DFT results

## ThRhSi3 (No. 107), (1 0 0) surface plane, ThRhSi3 termination above ThRhSi3
r²SCAN results
surface energy: 1.4 J/m²

## FePd2 (No. 139), dilute Si impurity
r²SCAN results
remark: it replaces Fe
heat of solution at saturation: 0.44 eV
change of volume: 0.1 Å³ per solute atom

## Sr5P8 (No. 12), Se at the P position, Wyckoff 4i, at 0.29 0 0.74 in direct coordinates
HSE results
remark: further charges may be stable
transition level above valence band (+1/-1): 1.23 eV
transition level below conduction band (+1/-1): 0.64 eV

## CaPd2Ge2 (No. 139), (0 0 1) surface plane, Ge termination above 2 Pd
r²SCAN results
work function: 4.5 eV

## BaSnS3 (No. 62), (0 0 1) surface plane, a half layer of S termination above Sn, S, Ba, S, S, Ba, S, Sn and 2 S, from the bulk band edges
HSE results
ionization energy: 6.6 eV

## CaMoxFe1−xO3 (x = 0.5) (No. 62), random mixed crystal
r2SCAN+U results
mean sizes of spin moments in atomic spheres (Fe): 3.87 μB
mean sizes of spin moments in atomic spheres (Mo): 0.47 μB

## rubidium tetrafluoroaluminate (No. 127), (1 0 0) surface plane, F termination above RbAlF2
r²SCAN results
calculated gap at face: 7.21 eV

## orthorhombic CaZrO3 (Pnma), F on O's site, site 8d at 0.2 0.56 0.7
r2SCAN with HSE06 band edges results
remark: further charges may be stable
emission width at 300 K (hole capture at charge 0): 0.58 eV

## Y3Mg2RhIr2In (No. 38), (0 1 1) surface plane, Y termination above Ir
r²SCAN results
mean surface energy: 1.30 J/m²
mean tensile surface stress averaged over directions: 0.6 N/m

## CsBiGeS4 (No. 14), (1 0 0) surface plane, BiS2 termination above S, from the bulk band edges
r2SCAN+rVV10 results
ionization energy: 5.7 eV

## IrAs2.25Sb0.75 (Im-3), random alloy
r²SCAN results
volume: 21 Å³ per atom

## Mg3WN4 (No. 31), Co at the Mg position, Wyck. 4b, frac. coords. 0.25 0.33 0.5
HSE results
transition level above valence band (+1/0): 0.99 eV
transition level below conduction band (+1/0): 3.84 eV
transition level above valence band (0/-1): 4.02 eV
transition level below conduction band (0/-1): 0.80 eV

## Sr3TiRuO7 (No. 107), (1 0 3) surface plane, O termination above TiO
r²SCAN results
work function: 4.6 eV

## SnTaS2 (No. 194), neutral Ta vacancy, μ_Ta at the Ta-rich limit
r²SCAN results
unrelaxed formation energy: 4.91 eV
change of net moment: 0.0 μB

## YWB4 (No. 55), Si at the B position, 4h position, fractional coordinates 0.21, 0.81, 0.5, optimal growth conditions for forming this defect
r2SCAN with HSE06 band edges results
formation energy with Fermi level in mid gap: 0.95 eV

## RuPS (No. 14), As at the S position
HSE results
transition level above valence band (+1/-1): 0.30 eV
transition level below conduction band (+1/-1): 0.94 eV